First-principles data

| compound | space group | theory | average volume per atom [Å3/atom] |
|---|---|---|---|
| K₂Sb₂STeSe₂ | P1 | PET-OMat-S (machine-learned potential) | 35.9 |
| Ru4NiAl5 | P4/mmm | DFT (PBEsol) | 12.9 |
| InSbS₃ | Cm | PET-OMat-S+D3(BJ) (machine-learned potential) | 23.1 |
| NaCaTlSn | F-43m | r2SCAN meta-GGA | 27.7 |
| Ba₂AgAuO₄ | P4/mmm | MACE-MPA-0 (machine-learned potential) | 19.2 |
| NbV3N5 | Cm | PET-MAD-S 1.6 (machine-learned potential) | 9.9 |
| Ge₂Si₃C₃ | Pm | r2SCAN meta-GGA | 13.0 |
| La₄AgZn₂Al | R-3m | r2SCAN meta-GGA | 27.2 |
| RbBeF₃ | P2₁2₁2₁ | r2SCAN meta-GGA | 16.2 |
| Rh₇In₃ | C2/m | PET-OMat-S (machine-learned potential) | 15.9 |
| Co₆PdPt₃Ni₆ | Fmm2 | EAM (force field) | 11.8 |
| GdCd3 | P63/mmc | DFT (PBEsol) | 22.8 |
| BaAg₂Al | P6₃/mmc | DFT (PBEsol) | 25.9 |
| InAl4AsSb2P2 | Imm2 | PET-OMat-S (machine-learned potential) | 25.9 |
| IrSn₂Pb₂ | Pnc2 | DFT (PBEsol) | 24.3 |
| Ti₄Co₃IrAs₄ | P-43m | DFT (PBEsol) | 14.9 |